Simulation summary

compound	space group	system	theory	remark	result
alpha-quartz silicon(IV) oxide	-	boron in an interstitial position, net spin 0 μB at charge +1 and 1 μB at charge 0, in a metastable form at charge +1	r²SCAN	one charge is never the lowest (negative U); such values missed their lab check	reorganisation energy λ for q = +1, starting at the q = 0 equilibrium geometry 1.50 eV; electron–phonon coupling strength (Huang–Rhys factor) in charge state +1, from the geometry of charge state 0 53; 1D effective phonon energy ħΩ, charge +1, +1/0 CCD 23 meV; reorganisation energy λ for q = 0, starting at the q = +1 equilibrium geometry 1.69 eV; electron–phonon coupling strength (Huang–Rhys factor) in charge state 0, from the geometry of charge state +1 54; 1D effective phonon energy ħΩ, charge 0, +1/0 CCD 27 meV
beta-trisilicon tetranitride	P63/m, hexagonal	aluminum incorporated on the silicon sublattice next to magnesium incorporated on the silicon sublattice, in its lowest form at each charge	HSEsol	the supercell may bias an open shell's anisotropy; not checked against measurements	slope of the defect formation energy versus biaxial strain in the (001) plane (tensile positive) for charge state 0 -353 meV/%; strain derivative of the defect formation energy for uniaxial stress along [100] (tensile strain positive), charge state 0, minimum over defect orientations -202 meV/%; highest slope of formation energy vs. tensile strain among defect orientations, uniaxial stress along [100], charge 0 -45 meV/%
the second transition state in the aqueous cleavage of the Si-Ge bond of Si(GeH3)(OH)2-GeH3 (a cluster model of SiGe) by water	-	6 further explicit waters, in pure water, associative path; at this point: Si-Ge breaks and H transfer	B3LYP-D4/C-PCM	-	interatomic distance r(Si-Ge) for the bond to the departing group 2.793 Å; magnitude of the imaginary frequency ν‡ 74 cm⁻¹
SiO2 on Si0.75Ge0.25(001) strained to Si	-	Si atom (bonded to 2 Si at 2.34 to 2.36 Å and 1 Ge at 2.49 Å; 2.1 Å from the defect's centre; 7.8 Å into the Si0.75Ge0.25 from the interface) at a Si vacancy (charge -1; spin moment 1 μB; 8.9 Å into the Si0.75Ge0.25 from the interface) in a stack	PBEsol ΔSCF on HSE06 geometries	atoms' shifts narrowly missed their lab check; one small model of the interface; the alloy is an ordered stand-in; the mean of any spin-split line; the frozen core made Si's shifts 12% too large in test molecules	ΔBE(Si 2p) vs. the interior average of defect-free Si0.75Ge0.25 -0.55 eV
amorphous In-Ga-Zn-O (In:Ga:Zn = 2:3:1)	-	O atom (neighbours Ga at 1.80 Å (which has 5 O), In at 2.03 Å (6 O), In at 2.11 Å (6 O); 3.92 Å from the defect) at an O vacancy (charge 0; the missing O was bonded to 1 In, 1 Ga and 2 Zn; nearest metals Ga at 1.3 Å, Zn at 1.8 Å, Zn at 1.9 Å, In at 2.4 Å and In at 3.3 Å), 1 eV broadening, energy scale calibrated to ZnO's measured peak	r²SCAN with a full core hole	such values missed their lab check; a learned potential made the glass	oxygen K-edge photoabsorption onset (defined by σ reaching 0.25 Mb) 532.28 eV; center of gravity of the O K-edge absorption from 528 to 548 eV 538.91 eV; X-ray absorption peak energy Ep (O K edge, 1st of 3 peaks) 533.6 eV; O K-edge XAS peak position (peak 2 of 3) 538.0 eV; energy of the 3rd of 3 absorption maxima at the oxygen K edge 545.8 eV
IrO2	P42/mnm	cleavage on the (110) plane, rutile-type structure, cut between atomic planes 0.74 Å apart, with O outermost on both sides	r²SCAN	may be of another magnetic state	decohesion energy without relaxation at a separation of 0.15 Å beyond the equilibrium interplanar spacing 0.223 J m⁻²; decohesion energy without relaxation at a separation of 0.3 Å beyond the equilibrium interplanar spacing 0.684 J m⁻²; decohesion energy without relaxation at a separation of 0.37 Å beyond the equilibrium interplanar spacing 0.924 J m⁻²; decohesion energy without relaxation at a separation of 0.45 Å beyond the equilibrium interplanar spacing 1.198 J m⁻²; decohesion energy without relaxation at a separation of 0.6 Å beyond the equilibrium interplanar spacing 1.679 J m⁻²; decohesion energy without relaxation at a separation of 0.8 Å beyond the equilibrium interplanar spacing 2.217 J m⁻²
amorphous TiSi2O6	-	reaction Si-O + NH3 → Si-NH2 + H-O of one molecule with one Si-O bond, at one 1.64 Å bond picked for a low transition state, with the attacked Si bonded to 4 O, and the leaving O to 1 Si and 1 Ti at an angle of 140° to the bond	rev-vdW-DF2 on r²SCAN+rVV10 geometries	barely checked against measurements; a learned potential made the glass; other bonds change too; probably about 0.2 eV too low, to judge by coupled cluster on molecules; the search is unsure in glasses with a metal; includes the molecule's move from another atom, where it may react more easily	barrier height from the molecule's lowest-energy configuration adjacent to the bond 0.97 eV
the gas-phase silylation GeH4 + Si2Cl6 → GeH3SiCl3 + SiHCl3	-	-	ωB97M-V//ωB97X-D3(BJ)	not checked against measurements	298 K reaction enthalpy -19.3 kJ/mol; ΔG of reaction at 100 °C and 1 bar -33.0 kJ/mol; ΔG of reaction at 200 °C and 1 bar -37.4 kJ/mol; ΔG of reaction at 300 °C and 1 bar -42.0 kJ/mol; ΔG of reaction at 400 °C and 1 bar -46.6 kJ/mol
Ag substituting for one Ni atom at a depth of 4.3 Å in Al-terminated NiAl(100)	-	-	RPBE on rescaled rev-vdW-DF2 geometries	the same calculation in rev-vdW-DF2 missed its lab check on pure metals; the clean slab may be magnetic; run without spin, though it may be magnetic	energy to replace one nickel atom with silver, using solid silver and ferromagnetic solid nickel as reservoirs 1.71 eV
bixbyite yttrium sesquioxide	-	vanadium incorporated on the yttrium sublattice, charge -1, spin 3/2, on the Y site with 6 O at a mean 2.28 Å, about S6 symmetry, nucleus: V with 6 O at 2.27 Å, part of the defect and with the most spin	PBEsol on HSE06 geometries	-	spin-up minus spin-down electron count in the atom's Voronoi cell 2.659 electrons
ZrSi2 (zirconium disilicide)	Cmcm, orthorhombic	migration of the iridium interstitial, axes c < a < b	r²SCAN	not checked against measurements	diffusion barrier along [100] 3.39 eV; upper limit of the migration energy within the (010) plane 3.45 eV; upper limit on the migration energy for diffusion in all three dimensions 6.11 eV; solution energy at the highest saddle point, relative to bulk Ir 2.14 eV
reaction Ir(MeCp)(cod)* → Ir(cyclo[C(CH2)CHCHCHCH])(cod)* + H* on Ir(111) precovered with 5.6 NH per nm²	-	1.61 nm² cell, cod: 1,5-cyclooctadiene	rev-vdW-DF2	this method missed its lab check on clean surfaces' barriers; the layer has a lower arrangement that the search missed; the barrier may be too high, as the path starts above the reactants' lowest state; the search may have missed a lower arrangement of the layer	activation energy from the adsorbed reactant 1.26 eV
perovskite CaTiO3 with 4 Na for Ca and 4 Ta for Ti in 8 formula units	-	one quasi-random cell, stress-free, space group P1, pseudocubic axes a ≤ b ≤ c	PBEsol on r²SCAN+rVV10 geometries	this method missed its lab check	ε∞ along a 5.67; b-axis optical permittivity 5.61; high-frequency relative permittivity parallel to the c axis 5.52
Al2O3 film on the Ga-terminated GaAs(001) substrate	-	Ga atom (bonded to 1 O at 1.85 Å and 2 As at 2.35 to 2.40 Å; 0.0 Å from the defect's centre; 1.1 Å into the GaAs from the interface) at a Ga dangling bond (backed by two As and one O) (charge +1; 1.1 Å into the GaAs from the interface) in a stack	r²SCAN ΔSCF on HSE06 geometries	atoms' shifts narrowly missed their lab check; one small model of the interface	Ga 2p BE shift vs. the same atom without the defect 0.98 eV
monoclinic zirconium(IV) oxide	-	sulfur incorporated on the oxygen sublattice, charge -1, spin 1/2, on the O site with 3 Zr at a mean 2.09 Å, about C1 symmetry, nucleus: Zr with 7 O at 2.03 to 2.32 Å, 4.0 Å from the atom with the most spin	PBEsol on HSE06 geometries	not checked against measurements; the sign means little, as η is near 1	quadrupole interaction constant eQV_zz/h for zirconium-91 -27.5 MHz
Ag at the (10-13)[1-210] symmetric tilt grain boundary in hcp Ru	-	substituting for Ru, 2.25 solute atoms per nm²	PBEsol + Landauer transport	the same calculation in r2SCAN missed its lab check on pure metals' clean boundaries; may not be converged	excess specific resistance relative to the clean boundary 0.138 fΩ m²; specific resistance (resistance × area) 0.458 fΩ m²; R̄ 44.5 %; Landauer conductance divided by cross-sectional area 0.9710 ×10¹⁵ S/m²